First-principles data

## freestanding (110)-oriented tetragonal HfO₂ (P42/nmc) thin film with a thickness of 6 cation layers, 3.6 × 3.6 × 5.2 Å cell setting, surface peroxide formed by adding 2 O per face per 26 Å² cell
r²SCAN+rVV10 results
remark: not checked against measurements
interlayer relaxation between cation layers 1 and 2 relative to the bulk (numbered from the surface, averaged over both faces): -0.7 %
interlayer relaxation between cation layers 2 and 3 relative to the bulk (numbered from the surface, averaged over both faces): 0.1 %
interlayer relaxation between cation layers 3 and 4 relative to the bulk (numbered from the surface, averaged over both faces): 0.1 %

## free-standing Hf₀.₅Zr₀.₅O₂ slab (parent phase: antipolar orthorhombic Pbca, orientation: (100), cation layers: 6), Miller indices referred to a 10.0 × 5.2 × 5.1 Å cell, alternating Hf and Zr planes, under -1.5% biaxial strain, clean surfaces
r²SCAN+rVV10 results
remark: this method missed its lab check
bulk-referenced out-of-plane strain between cation planes 1 and 2 (labeled from the higher-vacuum-level side): 11.1 %
bulk-referenced out-of-plane strain between cation planes 2 and 3 (labeled from the higher-vacuum-level side): -0.2 %
bulk-referenced out-of-plane strain between cation planes 3 and 4 (labeled from the higher-vacuum-level side): 0.1 %
bulk-referenced out-of-plane strain between cation planes 4 and 5 (labeled from the higher-vacuum-level side): 0.1 %
bulk-referenced out-of-plane strain between cation planes 5 and 6 (labeled from the higher-vacuum-level side): -1.8 %

## freestanding (101)-oriented tetragonal ZrO₂ (P42/nmc) thin film with a thickness of 5 cation layers, (a, b, c) = (3.6, 3.6, 5.2) Å for indexing, 2:1 F-for-O exchange on both faces, 4 O replaced per face per 45 Å² cell
r²SCAN+rVV10 results
remark: not checked against measurements; it may have no barrier to the lower form; only metastable
interlayer relaxation between cation layers 1 and 2 relative to the bulk (numbered from the surface, averaged over both faces): 9.4 %
interlayer relaxation between cation layers 2 and 3 relative to the bulk (numbered from the surface, averaged over both faces): 1.7 %